Simulation summary

With DD-RSH-CAM, we obtain for a neutral Li vacancy defect (6-fold site) in Li4RuH6 (space group R-3c, rhombohedral) (supercell of 44 atoms) a calculated gap between filled and empty levels of 2.439 eV, a net spin moment of the cell of 1 μB and a largest spin moment on one atom of 0.472 μB.

With r2SCAN+D4, we obtain for Hg7SeTe6 (space group Cm, monoclinic) a calculated gap between filled and empty levels of 0.000 eV.